Zr2Sc8CdMg in I4/mmm / PBEsol / density of electronic states g(E) within roughly 0.4 eV on either side of the Fermi level: 1.400 states/eV per atom / G_VRH: 33.91 GPa / polycrystalline Young's modulus (Hill): 86.35 GPa / ω_max(Γ) of the simulation cell: 259.5 1/cm / mixing energy relative to MgSc4Zr and CdSc4Zr in the P4/mmm structure: -4.360 meV atom⁻¹ / Poisson's ratio (Voigt–Reuss–Hill average): 0.273
Al8CoFeMn2 in I4/mmm / r²SCAN+SOC / density of electronic states g(E) within roughly 0.4 eV on either side of the Fermi level: 0.425 states/eV per atom / largest local spin magnetic moment μ_spin: 2.465 μB / highest atom-resolved orbital moment m_L in absolute value: 0.014 μB
Ca3As2P in P-62m, uniaxial [0001] strain of -1.5% / rVV10 / density of electronic states g(E) within roughly 0.4 eV on either side of the Fermi level: 0.090 states/eV per atom
Ag2MgSe4 in I4_1/a / LDA (remark: doubtful: the average over energy may be far from the value at the Fermi level itself, and can even change the other way) / density of electronic states g(E) within roughly 0.4 eV on either side of the Fermi level: 0.314 states/eV per atom
Pd2CdCa2 in C2/m / r2SCAN / density of electronic states g(E) within roughly 0.4 eV on either side of the Fermi level: 0.409 states/eV per atom / ω_max(Γ) of the simulation cell: 208.7 1/cm
Sn3AlTa2 in Fmm2 / r2SCAN / density of electronic states g(E) within roughly 0.4 eV on either side of the Fermi level: 0.472 states/eV per atom / ω_max(Γ) of the simulation cell: 302.6 1/cm
Ta3TiCo2 in Fmm2 / PBEsol / density of electronic states g(E) within roughly 0.4 eV on either side of the Fermi level: 1.028 states/eV per atom
LaPtInGa2 in F222 / r²SCAN+D3(BJ) / density of electronic states g(E) within roughly 0.4 eV on either side of the Fermi level: 0.436 states/eV per atom
NiFe3Zr8 in P422 / PBEsol / density of electronic states g(E) within roughly 0.4 eV on either side of the Fermi level: 1.127 states/eV per atom
InCoIrLu in Imm2 / r2SCAN / density of electronic states g(E) within roughly 0.4 eV on either side of the Fermi level: 0.437 states/eV per atom
Ti4VMo3C4 in R3m / HSE06 / density of electronic states g(E) within roughly 0.4 eV on either side of the Fermi level: 0.543 states/eV per atom
RhCoSi4 in I422 / HSE06 / density of electronic states g(E) within roughly 0.4 eV on either side of the Fermi level: 0.254 states/eV per atom / ω_max(Γ) of the simulation cell: 446.4 1/cm / mixing energy relative to CoSi2 and RhSi2 in the I4/mcm structure: 44.81 meV atom⁻¹
InAg2Lu in I4/mmm / HISS / density of electronic states g(E) within roughly 0.4 eV on either side of the Fermi level: 0.257 states/eV per atom
RhIrRuW in F222 / OFR2 / density of electronic states g(E) within roughly 0.4 eV on either side of the Fermi level: 0.787 states/eV per atom
Ni4Pt2Mn2Fe in Immm / PBEsol (remark: not the ground state) / density of electronic states g(E) within roughly 0.4 eV on either side of the Fermi level: 1.376 states/eV per atom / electron spin polarization in an energy window around E_F: 13.55 % / G_VRH: 87.64 GPa / polycrystalline Young's modulus (Hill): 226.5 GPa / ω_max(Γ) of the simulation cell: 261.6 1/cm / largest local spin magnetic moment μ_spin: 2.873 μB
AuPd4Cr in Pmmm / r2SCAN / density of electronic states g(E) within roughly 0.4 eV on either side of the Fermi level: 0.950 states/eV per atom / electron spin polarization in an energy window around E_F: 39.98 % / ω_max(Γ) of the simulation cell: 247.6 1/cm / largest local spin magnetic moment μ_spin: 3.397 μB